Calculated properties

DFT-r2SCAN gives tetragonal Co2RhZr3 (space group P4/mmm) a mean imaginary part of the interband dielectric function from 800 to 2500 nm of 31. DFT-r2SCAN gives monoclinic Al2Pd8Zn (space group C2/m) a mean imaginary part of the interband dielectric function from 800 to 2500 nm of 32. DFT-r2SCAN gives orthorhombic CaOs4Si2 (space group Cmmm) a mean imaginary part of the interband dielectric function from 800 to 2500 nm of 11. DFT-r2SCAN predicts that TiIr2Al3 (space group Pmc21) has a mean imaginary part of the interband dielectric function from 800 to 2500 nm of 27. DFT-r2SCAN predicts that monoclinic AuCu5 (space group Cm) has a mean imaginary part of the interband dielectric function from 800 to 2500 nm of 20. DFT-r2SCAN gives La2Ni4Si3P (space group P4mm) a mean imaginary part of the interband dielectric function from 800 to 2500 nm of 21. DFT-r2SCAN predicts that orthorhombic CuIrPtZr (space group Pmmm) has a mean imaginary part of the interband dielectric function from 800 to 2500 nm of 19. DFT-r2SCAN gives hexagonal CHfScSn (space group P63mc) a mean imaginary part of the interband dielectric function from 800 to 2500 nm of 31.